{"compound": "InGaZnO4 in a low-density amorphous state at 5.24 g/cm³", "system": "Zn atom (bonded to 4 O at 1.89 to 2.05 Å) (the higher in coupling of 2 such), non-defective cell, melt-quench realization 1", "method": "r²SCAN with semicore states", "remark": "such values missed their lab check; a learned potential made the glass", "⁶⁷Zn quadrupolar coupling constant C_Q [MHz]": 23.5}